Ba1 Ga2 Mg2 N4 in Cm, #8 (anion: N) was studied in DFT-r2SCAN, where its hydrolysis energy (forming NH₃) equals -2.81 eV per H₂O.